With r²SCAN, we obtain for the (101) surface of Pb2SnGeTe4 in Cm an E_surf of 0.24 J m-2. Calculations on Ta3Zn3N in Fd-3m with r²SCAN, from the optical spectrum yield a Drude plasma frequency of 2.16 eV. Calculations on ScNb2N2 in R-3m, no. 166 with r²SCAN+D4 yield a volumetric mass density of 6.86 g cm⁻³ and a DOS(E_F) of 0.345 per eV per atom. With linear response in PBEsol, we obtain for Li4RhH5 in I4/m, no. 87 an electron-phonon coupling constant of 0.53. With HSE06, we obtain for HfTi2O6 in Pbcn an electronic contribution to the dielectric constant of 5.15, a lowest zone-center optical phonon frequency of 66 cm⁻¹ and a top of the phonon spectrum at Γ with the LO–TO correction applied of 846 cm⁻¹. With r²SCAN+U+rVV10, we obtain for Pb2CdMn2Se3Br4 in C2/m, no. 12 a G-modulus of 19 GPa and an elastic modulus of 49 GPa. Calculations on Pb2WO5 in C2/m, no. 12 with r²SCAN+U yield a bulk modulus B of 35 GPa. Calculations on La3YGa4O12 in R3c, no. 161 with r²SCAN yield a formation energy per atom of -2.95 eV/atom. Calculations on the (110) surface of Bi12GeO20 in I23 with r²SCAN yield an E_surf of 0.56 J m-2. With Meep, on r²SCAN with the gap of G0W0@r²SCAN, we obtain for Tl2Ta3NbO11 in C2/c, no. 15 (gap: G0W0, wavelength: 532, pitch: 239, height: 266) a flat-lens zone efficiency η under 532 nm illumination of 59 %. Calculations on Sb2Te2I in I4/mmm, no. 139 with r²SCAN yield a r.m.s. velocity on the Fermi surface of 12.18 10⁵ m/s, an ω_p,a of 6.81 eV, a plasma frequency ω_p along b of 6.81 eV, a Drude plasma frequency for E ∥ c of 0.81 eV and a largest minus smallest plasma energy calculated with r2SCAN of 6.00 eV. With Boltzmann equation in PET-MAD, on a structure that the potential relaxed and DFT didn't, we obtain for SnGeSi4 in P-3m1, no. 164 (temperature: 300) a wave-like tunneling fraction of κ_L at 300 K from the Boltzmann transport equation with a machine learning potential of 0.77 %, a proportion of heat-carrying phonon scattering due to 4-phonon interactions at 300 K (Peierls-Boltzmann equation, machine-learning force field) of 8.7 %, a phonon mean free path at 50% cumulative lattice thermal conductivity at 300 K (BTE, machine-learning potential) of 100.1 nm, a κ_ph(300 K) along a from Boltzmann transport with a machine-learned force field of 40.99 W/m-K, a MLIP-based phonon thermal conductivity in the b direction at 300 K from Boltzmann transport theory of 40.99 W/m-K and a lattice contribution to the c-axis thermal conductivity at 300 K from Boltzmann transport theory with a machine learning potential (MLP) of 14.83 W/m-K. Calculations on CsInWO4BrCl in C2/m, no. 12 with HSE06 yield a formation energy per atom of -1.91 eV/atom. Calculations on LiCa2In in Fm-3m, no. 225 with r²SCAN yield a volumetric mass density of 2.92 g cm⁻³, a decomposition energy ΔE_d (compound minus competing phases) of -17 meV/atom, a cohesive energy E_c of 2.42 eV/atom and a DOS(E_F) of 0.55 per eV per atom. Calculations on corundum-type Mg4Nb2O9 with r²SCAN yield a largest principal value of the r2SCAN BTE lattice thermal conductivity tensor at 300 K of 7.77 W/m-K and a κ_L(isotopically pure)/κ_L(natural) − 1 (r2SCAN, 300 K) of 0.9 %. With r²SCAN, we obtain for V3B8 in C2/m, no. 12 a net magnetic moment μ of 0.00 μ_B/atom. Calculations on delafossite YCuO2 in R-3m, no. 166 with r²SCAN+U yield a formation energy per atom of -2.67 eV/atom. Calculations on BaNiO3 in P6_3/mmc, no. 194 (temperature: 300, grain: 50) with Boltzmann equation in PET-MAD, on a structure that the potential relaxed and DFT didn't yield a mean phonon thermal conductivity κ_ph at 300 K from the Peierls-Boltzmann equation with a learned interatomic potential of 17.88 W/m-K, a κ_L along the highest-κ_L direction (BTE, MLIP, 300 K) of 46.64 W/m-K, a MLIP-BTE phonon thermal conductivity at 300 K, minimised over all directions of 3.50 W/m-K, a ratio of κ_L along the most conductive direction to that along the least conductive at 300 K (Boltzmann transport, ML interatomic potential) of 13.31, a MLIP-BTE average κ_lat at 300 K with no isotope scattering of 18.87 W/m-K and an average phonon broadening relative to mode frequency at 300 K from the BTE with a machine-learning force field of 1.20 %. With r²SCAN+rVV10, we obtain for the (111) surface of AlSb(BO3)2 in C2 an E_surf of 1.05 J m-2. With r²SCAN+rVV10, from the optical spectrum, we obtain for Pr4InTe3 in Pm-3m, no. 221 a Drude plasma frequency of 3.06 eV. Calculations on MgAl2SiP4 in Pc, no. 7 with r²SCAN yield a formation energy per atom of -0.61 eV/atom. With r²SCAN+U, we obtain for ZnNiO2 in P4/mmm, no. 123 a net magnetic moment μ of 0.00 μ_B/atom. With r²SCAN, we obtain for the (001) surface of BaSc3Te6 in C2/m an E_surf of 0.35 J m-2. Calculations on ZrTi3Ta16N24 in P312 with r²SCAN yield a bulk modulus B of 297 GPa.